{"formula": "UFe6Ge6", "sg": "P6/mmm", "case": "Si_Ge center (site 3 of 3), 16.7% Si", "xc": "hybrid DFT (HSE06)", "density of states within about 0.4 eV of the Fermi energy [states/eV per atom]": 0.296, "spin polarization around the Fermi energy [%]": -8.44, "total spin moment ms of the cell [μB]": 17.7, "largest single-site spin moment (m_max) [μB]": 2.922}
{"formula": "Sr2CaPt7Si2", "sg": "C2/m", "case": "Ba_Sr center, 1 in 6", "xc": "DFT-LDA", "density of states within about 0.4 eV of the Fermi energy [states/eV per atom]": 0.353}
{"formula": "Mn3Co4Pt", "sg": "P-4m2", "case": "Fe substituting for Co (site 2 of 3), 1 in 16", "xc": "DFT (PBEsol)", "remark": "doubtful", "density of states within about 0.4 eV of the Fermi energy [states/eV per atom]": 1.104, "spin polarization around the Fermi energy [%]": -30.07, "total spin moment ms of the cell [μB]": 9.347, "largest single-site spin moment (m_max) [μB]": 2.892}
{"formula": "Pt4S3Se3Te2", "sg": "Cm", "xc": "HSE06+D3(BJ)", "density of states within about 0.4 eV of the Fermi energy [states/eV per atom]": 0.172}
{"formula": "PdNi2S4", "sg": "I41/amd", "case": "neutral V_Ni center, 28-atom cell", "xc": "DFT-LDA", "density of states within about 0.4 eV of the Fermi energy [states/eV per atom]": 0.603}
{"formula": "Sc3PdAl3Si2", "sg": "P31m", "case": "As_Si center, 1 in 6", "xc": "HSEsol", "remark": "doubtful: the average over energy may be far from the value at the Fermi level itself, and can even change the other way", "density of states within about 0.4 eV of the Fermi energy [states/eV per atom]": 0.334}
{"formula": "Sr2Pd4Zn3Al", "sg": "P-4m2", "case": "Tl substituting for Al, 1 in 4", "xc": "DFT (r2SCAN)", "density of states within about 0.4 eV of the Fermi energy [states/eV per atom]": 0.397}
{"formula": "IrCo6Ni5", "sg": "Cmmm", "case": "neutral Ni_Co center (next to 4 Co, 2 Ir and 6 Ni), 36-atom cell", "xc": "DFT (PBEsol)", "density of states within about 0.4 eV of the Fermi energy [states/eV per atom]": 1.235, "spin polarization around the Fermi energy [%]": -49.11, "total spin moment ms of the cell [μB]": 39.83, "largest single-site spin moment (m_max) [μB]": 1.701}
{"formula": "In6GaBi", "sg": "P4/mmm", "xc": "hybrid DFT (HSE06)", "density of states within about 0.4 eV of the Fermi energy [states/eV per atom]": 0.406}
{"formula": "MoIr2Co", "sg": "Cmcm", "case": "neutral V_Co center, 32-atom cell", "xc": "DFT (r2SCAN)", "remark": "doubtful: a missing or small moment may come from starting with too little spin, or none", "density of states within about 0.4 eV of the Fermi energy [states/eV per atom]": 0.780}
{"formula": "Nb3Ru", "sg": "Fm-3m", "xc": "hybrid DFT (HSE06)", "density of states within about 0.4 eV of the Fermi energy [states/eV per atom]": 0.525}
{"formula": "ZrTaNb4N6", "sg": "P3m1", "xc": "DFT (PBEsol)", "density of states within about 0.4 eV of the Fermi energy [states/eV per atom]": 0.248}
{"formula": "ZrTa3Ir4Si4", "sg": "Pm", "case": "Nb_Ta center (next to 6 Ir, 5 Si and 4 Ta), 1 in 6", "xc": "DFT (r2SCAN)", "density of states within about 0.4 eV of the Fermi energy [states/eV per atom]": 0.387}
{"formula": "Ti2MoC2Si", "sg": "P3m1", "case": "Ge_Si center (6-fold site), 1 in 8", "xc": "r2SCAN+SOC", "density of states within about 0.4 eV of the Fermi energy [states/eV per atom]": 0.392}
{"formula": "SrYZn2Ga2", "sg": "P-3m1", "case": "neutral Ga_Y center, 24-atom cell", "xc": "WC", "density of states within about 0.4 eV of the Fermi energy [states/eV per atom]": 0.457}
{"formula": "D019 Co3Pt", "sg": "P63/mmc", "case": "neutral V_Co center, 24-atom cell", "xc": "hybrid DFT (HSE06)", "remark": "doubtful: the run may have ended in a false, metastable or unconverged electronic or spin state", "density of states within about 0.4 eV of the Fermi energy [states/eV per atom]": 0.307, "spin polarization around the Fermi energy [%]": -42.09, "total spin moment ms of the cell [μB]": 37.44, "largest single-site spin moment (m_max) [μB]": 2.278}
{"formula": "Sc10Sb3Te3", "sg": "P-62m", "xc": "DFT (r2SCAN)", "density of states within about 0.4 eV of the Fermi energy [states/eV per atom]": 0.757}
{"formula": "HfNb4WC4", "sg": "P-1", "case": "neutral C vacancy (next to 1 Hf, 3 Nb and 2 W), 30-atom cell", "xc": "MS0", "density of states within about 0.4 eV of the Fermi energy [states/eV per atom]": 0.376}
{"formula": "Ag3Cu2", "sg": "R-3m", "xc": "DFT (PBEsol)", "density of states within about 0.4 eV of the Fermi energy [states/eV per atom]": 0.286}
{"formula": "YRu6P4", "sg": "P-6m2", "case": "neutral P_Ru center (11-fold site), 33-atom cell", "xc": "HSE12s", "density of states within about 0.4 eV of the Fermi energy [states/eV per atom]": 0.258}
{"formula": "Ta3MnIr4", "sg": "Cmmm", "xc": "DFT (PBEsol)", "density of states within about 0.4 eV of the Fermi energy [states/eV per atom]": 0.642, "spin polarization around the Fermi energy [%]": 2.90, "largest single-site spin moment (m_max) [μB]": 1.427}
{"formula": "Zr2NiAl8", "sg": "P4/mmm", "case": "neutral Al vacancy (site 3 of 3), 44-atom cell", "xc": "DFT (r2SCAN)", "density of states within about 0.4 eV of the Fermi energy [states/eV per atom]": 0.346}
{"formula": "Ca2Ir4ZnGe3", "sg": "C222", "case": "Si_Ge center (5-fold site), 1 in 9", "xc": "hybrid DFT (HSE06)", "density of states within about 0.4 eV of the Fermi energy [states/eV per atom]": 0.285}
{"formula": "Ir3Pt", "sg": "P4/mmm", "xc": "r2SCAN+rVV10", "density of states within about 0.4 eV of the Fermi energy [states/eV per atom]": 0.997}